DFT results

| formula | symmetry | case | method | binding energy of one added Ne atom [eV] | volume that one added Ne atom takes up [Å³] | change of the cell's net moment with one Ne atom added [μB] |
|---|---|---|---|---|---|---|
| Zr4C3N | R-3m | interstitial Ne (Ne_i) | DFT (r2SCAN) | -6.54 | 14.5 | 0.00 |